{"compound": "gas-phase addition pathway from WOCl4 + H2S to W(OH)(SH)Cl4", "method": "PW6B95-D3(BJ)//ωB97X-D3(BJ)", "remark": "not checked against measurements", "reaction enthalpy at 298 K [kJ/mol]": 42.2}
{"compound": "homogeneous gas-phase protolytic reaction between Ti(NH2)3F and NH3 producing Ti(NH2)4 and HF", "method": "CCSD(T)//ωB97X-D3(BJ)", "remark": "the same calculation in ωB97M-V missed its lab check on transition metals' reaction enthalpies", "reaction enthalpy at 298 K [kJ/mol]": 108.2}
{"compound": "gas-phase reaction between Zn(C2H5)2 and NH2 yielding Zn(C2H4)(C2H5) and NH3 by abstraction", "method": "PW6B95-D3(BJ)//ωB97X-D3(BJ)", "reaction enthalpy at 298 K [kJ/mol]": -62.5}
{"compound": "homogeneous gas-phase protolytic reaction between SiCl(CH3)(NH2)2 and NH3 producing SiCl(NH2)3 and CH4", "method": "CCSD(T)//ωB97X-D3(BJ)", "reaction enthalpy at 298 K [kJ/mol]": -66.0}
{"compound": "gas-phase ligand exchange MnCp2 + Al(CH3)3 → Mn(CH3)Cp + Al(CH3)2Cp", "method": "ωB97M-V//ωB97X-D3(BJ)", "remark": "not checked against measurements; a ground state's spin is unsure", "reaction enthalpy at 298 K [kJ/mol]": 59.6, "Gibbs energy of reaction at 100 °C and 1 bar [kJ/mol]": 58.1, "Gibbs energy of reaction at 200 °C and 1 bar [kJ/mol]": 57.3, "Gibbs energy of reaction at 300 °C and 1 bar [kJ/mol]": 56.5, "Gibbs energy of reaction at 400 °C and 1 bar [kJ/mol]": 55.7}
{"compound": "homogeneous gas-phase protolytic reaction between NbF2I3 and HI producing NbFI4 and HF", "method": "ωB97M-V//ωB97X-D3(BJ)", "remark": "this method missed its lab check on transition metals' reaction enthalpies", "reaction enthalpy at 298 K [kJ/mol]": 54.2, "Gibbs energy of reaction at 100 °C and 1 bar [kJ/mol]": 56.0, "Gibbs energy of reaction at 200 °C and 1 bar [kJ/mol]": 57.0, "Gibbs energy of reaction at 300 °C and 1 bar [kJ/mol]": 58.1, "Gibbs energy of reaction at 400 °C and 1 bar [kJ/mol]": 59.2}
{"compound": "the gas-phase abstraction Hf(CH3O)4 + F → Hf(CH3O)3(HCHO) + HF", "method": "PBE0-D3(BJ)//ωB97X-D3(BJ)", "remark": "the same calculation in ωB97M-V missed its lab check on transition metals' reaction enthalpies", "reaction enthalpy at 298 K [kJ/mol]": -170.9}
{"compound": "formation of SiF3SiF3 from SiF4 and SiF2 via gas-phase insertion", "method": "PBE0-D3(BJ)//ωB97X-D3(BJ)", "reaction enthalpy at 298 K [kJ/mol]": -127.4}
{"compound": "homogeneous gas-phase protolytic reaction between RhCl3 and HBr producing RhBrCl2 and HCl", "method": "PBE0-D3(BJ)//ωB97X-D3(BJ)", "remark": "the same calculation in ωB97M-V missed its lab check on transition metals' reaction enthalpies; a ground state's spin is unsure", "reaction enthalpy at 298 K [kJ/mol]": -25.9}
{"compound": "gas-phase protolysis W((CH3)3CN)2(N(CH3)2)2 + HI → W((CH3)3CN)2(N(CH3)2)I + HN(CH3)2", "method": "r2SCAN-D4//ωB97X-D3(BJ)", "remark": "the same calculation in ωB97M-V missed its lab check on transition metals' reaction enthalpies", "reaction enthalpy at 298 K [kJ/mol]": -71.7}
{"compound": "the gas-phase protolysis Ir(CH3O)2F4 + CH3OH → Ir(CH3O)3F3 + HF", "method": "PW6B95-D3(BJ)//ωB97X-D3(BJ)", "remark": "the same calculation in ωB97M-V missed its lab check on transition metals' reaction enthalpies; strong spin-orbit coupling is left out", "reaction enthalpy at 298 K [kJ/mol]": -30.4}
{"compound": "the gas-phase addition W((CH3)3CN)2(N(CH3)2)2 + CH3OH → W((CH3)3CNH)((CH3)3CN)(N(CH3)2)2(CH3O)", "method": "r2SCAN-D4//ωB97X-D3(BJ)", "remark": "not checked against measurements", "reaction enthalpy at 298 K [kJ/mol]": -64.3}